DFT results

Calculations on CoW₇ in Cmmm with GGA-PBEsol yield a density of states within about 0.2 eV of the Fermi level of 0.733 states/eV per atom, a spin polarisation near the Fermi level of -20.31 % and a largest spin moment on one atom of 1.298 μB. Calculations on PdCo₃Si₄ in R3 (+0.5% uniaxial strain along [0001]) with GGA-PBE yield a density of states within about 0.2 eV of the Fermi level of 0.437 states/eV per atom, an energy relative to the unstrained cell of 0.218 meV/atom and a uniaxial stress, positive in tension of 1.174 GPa. Calculations on TiBaLiH₆ in F4̄3m with WC yield a density of states within about 0.2 eV of the Fermi level of 0.691 states/eV per atom, a spin polarisation near the Fermi level of 100 % and a largest spin moment on one atom of 0.546 μB. Calculations on AgCuSn2 in P-3m1 with LDA (VWN) yield a density of states within about 0.2 eV of the Fermi level of 0.347 states/eV per atom and a mean Fermi velocity of 10.57 10⁵ m/s. Calculations on VHfSiGe in Pmm2 with GGA-PBE yield a density of states within about 0.2 eV of the Fermi level of 0.686 states/eV per atom. Calculations on Mn2SbCl in P3m1 with r2SCAN+rVV10 (remark: doubtful: the cell's symmetry or starting geometry may have kept it from a lower structure) yield a density of states within about 0.2 eV of the Fermi level of 0.262 states/eV per atom, a mean Fermi velocity of 2.969 10⁵ m/s, a spin polarisation near the Fermi level of -36.14 % and a largest spin moment on one atom of 4.485 μB. Calculations on LiMg2Pt in Fm-3m with TPSS yield a density of states within about 0.2 eV of the Fermi level of 0.364 states/eV per atom and a mean Fermi velocity of 8.266 10⁵ m/s. Calculations on V2O5 in I4/mmm (on the lattice of Ta2O5) with GGA-PBE yield a density of states within about 0.2 eV of the Fermi level of 0.411 states/eV per atom. Calculations on L10 NiCu in P4/mmm (-2.4% biaxial strain in the (001) plane, other dimensions held) with LDA (remark: doubtful) yield a density of states within about 0.2 eV of the Fermi level of 0.985 states/eV per atom. With GGA-PBEsol, we obtain for Be4TiV in F-43m (+0.8% biaxial strain in the (110) plane) a density of states within about 0.2 eV of the Fermi level of 0.750 states/eV per atom, a spin polarisation near the Fermi level of -46.00 %, a largest spin moment on one atom of 1.349 μB, an energy relative to the unstrained cell of 1.002 meV/atom and a mean in-plane stress, positive in tension of 2.456 GPa. Calculations on ScFeLa₂O₆ in P4/mmm with LDA yield a density of states within about 0.2 eV of the Fermi level of 0.362 states/eV per atom, a spin polarisation near the Fermi level of -78.62 % and a largest spin moment on one atom of 2.009 μB. With GGA-PBE, we obtain for VS₂ in Pnnm a density of states within about 0.2 eV of the Fermi level of 0.795 states/eV per atom, a spin polarisation near the Fermi level of 17.27 % and a largest spin moment on one atom of 0.182 μB. Calculations on CuMgF₄ in Cmmm with GGA-PBE yield a density of states within about 0.2 eV of the Fermi level of 0.521 states/eV per atom, a spin polarisation near the Fermi level of -100 % and a largest spin moment on one atom of 0.754 μB. With WC, we obtain for NbMoS3 in P21/m a density of states within about 0.2 eV of the Fermi level of 0.353 states/eV per atom. Calculations on AlB2-type HoB₂ (-2% biaxial strain in the (0001) plane) with LDA (remark: doubtful) yield a density of states within about 0.2 eV of the Fermi level of 3.508 states/eV per atom and a spin polarisation near the Fermi level of -90.96 %. Calculations on TlCsBr₃ in Pm3̄m (-3% uniaxial strain along [110]) with PBE+D4 yield a density of states within about 0.2 eV of the Fermi level of 0.229 states/eV per atom, an energy relative to the unstrained cell of 2.039 meV/atom and a uniaxial stress, positive in tension of -0.564 GPa. With r²SCAN, we obtain for a sheet of CdNiTiTe4 a density of states within about 0.2 eV of the Fermi level of 0.673 states/eV per atom, a spin polarisation near the Fermi level of 18.75 % and a largest spin moment on one atom of 0.927 μB. With GGA-PBE, we obtain for hexagonal close-packed Sn a density of states within about 0.2 eV of the Fermi level of 0.555 states/eV per atom. Calculations on MoZrHf₂N₄ in P4mm (at 4 GPa) with GGA-PBEsol yield a density of states within about 0.2 eV of the Fermi level of 0.445 states/eV per atom. With TPSS, we obtain for Mo in Im-3m (at 5 GPa) a density of states within about 0.2 eV of the Fermi level of 0.612 states/eV per atom and a mean Fermi velocity of 8.100 10⁵ m/s. Calculations on ZnPbPSb in I212121 with r2SCAN+rVV10+SOC (remark: doubtful) yield a density of states within about 0.2 eV of the Fermi level of 0.085 states/eV per atom. Calculations on PdRuSi₄ in R3̄m with SCAN yield a density of states within about 0.2 eV of the Fermi level of 0.335 states/eV per atom. Calculations on TiHfSi4 in F222 with r²SCAN yield a density of states within about 0.2 eV of the Fermi level of 0.314 states/eV per atom. With PBE+D3(BJ), we obtain for GaAgSSe in Amm2 a density of states within about 0.2 eV of the Fermi level of 0.212 states/eV per atom and a mean Fermi velocity of 8.728 10⁵ m/s.